With r2SCAN+rVV10, we obtain for YInSeS [#160] a vacuum potential jump across the isolated layer of 1.83 eV, a layer height h from lowest to highest nucleus of 4.91 Å, a layer strain upon isolation from the bulk of 0.3 %, a centre-to-centre layer separation in the crystal of 7.70 Å and a min. interlayer contact length of 3.44 Å.

With r2SCAN+rVV10, we obtain for Rh2Te2IBr [Cm] a vacuum potential jump across the isolated layer of 0.30 eV, a layer height h from lowest to highest nucleus of 3.06 Å, a centre-to-centre layer separation in the crystal of 6.09 Å and a min. interlayer contact length of 3.78 Å.

With r2SCAN+rVV10, we obtain for TaWTeSe3 [Pm] a vacuum potential jump across the isolated layer of 0.33 eV, a layer height h from lowest to highest nucleus of 3.53 Å, a layer strain upon isolation from the bulk of 0.0 %, a centre-to-centre layer separation in the crystal of 6.65 Å and a min. interlayer contact length of 3.72 Å.

With r2SCAN+rVV10, we obtain for Tl3TeCl7 [#8] a vacuum potential jump across the isolated layer of 1.46 eV, a layer height h from lowest to highest nucleus of 4.82 Å, a centre-to-centre layer separation in the crystal of 6.96 Å and a min. interlayer contact length of 3.35 Å.

Calculations on Mn3PtS8 [R-3m] with r2SCAN+rVV10 yield a vacuum potential jump across the isolated layer of 0.02 eV, a layer height h from lowest to highest nucleus of 2.65 Å, a layer strain upon isolation from the bulk of 0.0 %, a centre-to-centre layer separation in the crystal of 5.73 Å and a min. interlayer contact length of 3.64 Å.

With r2SCAN+rVV10, we obtain for LiHgAsCl6 [C2] a vacuum potential jump across the isolated layer of 0.21 eV, a layer height h from lowest to highest nucleus of 3.53 Å, a centre-to-centre layer separation in the crystal of 5.87 Å and a min. interlayer contact length of 2.91 Å.

Calculations on PtVS4 [#1] with r2SCAN+rVV10 yield a vacuum potential jump across the isolated layer of 0.04 eV, a layer height h from lowest to highest nucleus of 2.94 Å, a centre-to-centre layer separation in the crystal of 5.78 Å and a min. interlayer contact length of 3.49 Å.

Calculations on Mn3Br7Cl [#156] with r2SCAN+U+rVV10 yield a vacuum potential jump across the isolated layer of 0.04 eV, a single-layer total magnetization of 13 μB per formula unit, a layer height h from lowest to highest nucleus of 3.11 Å, a layer strain upon isolation from the bulk of 0.0 %, a centre-to-centre layer separation in the crystal of 6.10 Å and a min. interlayer contact length of 3.72 Å.